DFT results

Crystal & Space group & System & Method & Superconducting critical temperature T$_c$ at a hole concentration of 0.1 per atom [K] & T$_c$ (anisotropic, 0.1 holes/atom) [K] & λ at 0.1 holes/atom & Logarithmic average phonon frequency ω$_{log}$ at 0.1 holes per atom [meV] \\
\hline
stannite copper magnesium tin sulfide & - & carriers: holes, per-atom: 0.1 & PBEsol & 0.0 & 0.0 & 0.20 & 13.7 \\
chalcopyrite silver gallium diselenide & No. 122 & carriers: holes, per-atom: 0.1 & PBEsol & 0.1 & 0.2 & 0.35 & 8.8 \\
Mg3CdS4 & P-43m & carriers: holes, per-atom: 0.1 & PBEsol & 0.6 & 0.6 & 0.48 & 7.7 \\
Ba2ZnSb2 & Ibam & carriers: holes, per-atom: 0.1 & PBEsol & 0.0 & 0.0 & 0.17 & 8.8 \\